Computed values

PET-OMAD-S (machine-learned potential) predicts that intermetallic Ag5Cu3 (I4mm) (-2% [100] uniaxial strain) has a ΔE vs. the undeformed cell of 1.402 meV/atom and a uniaxial tensile stress (negative in compression) of -1.382 GPa.
MS-B86bl predicts that HfCoSi (hafnium cobalt silicide) (Pnma) (+2.4% (001) biaxial strain) has a N(E) within ~0.4 eV of EF of 0.664 states/eV per atom.
HSE06 gives Al2CuS3I (Cm) (+4.5% [100] uniaxial strain) a mean atomic volume of 23.3 Å³/atom.
PBEsol gives intermetallic Ti3Au (Pm-3m) (in the Ti3Cu lattice) a lowest ω_opt(Γ) (< 0 if imaginary) of 171.4 cm^-1.
HSE06 predicts that calcium hexaboride (CaB6) (Pm-3m) has a ν_VRH of 0.254, a longitudinal wave velocity of the polycrystalline aggregate of 10.62 km/s, a transverse sound velocity vt of the polycrystalline aggregate of 6.095 km/s and a Debye temperature from elastic constants of 932.5 K. As measured, it has a Debye temperature of 1085 K.
HSE06 gives LiScZr2O6 (lithium scandium zirconium oxide) (R3) an electron effective mass of 1.89 m₀.
PBEsol gives NaBeAs (P63/mmc) (+2% biaxial strain in the (10-10) plane, other dimensions held) (remark: doubtful) an average electronic part of the relative permittivity of 8.331 and an orientationally averaged refractive index in the long-wavelength limit of 2.886.
DD-r²SCANH predicts that thiourea (CH4N2S) (Pnma) (pressure: 8 GPa) has a computed min. direct gap of 5.086 eV.
rev-vdW-DF2 predicts that RuCl2F6 (R-3) has a magnetization M of 0.22 μB per atom.
PBEsol+U gives FeIn2SnO6 (R-3) (no spin) a N(E) within ~0.4 eV of EF of 0.426 states/eV per atom.
r²SCAN gives TiCr2B4 (Immm) a ΔHf of -0.63 eV atom⁻¹.
HSE06 gives CaLu3Se4 (Cmmm) (on the lattice of CaLa3Se4) a N(E) within ~0.2 eV of EF of 0.464 states/eV per atom.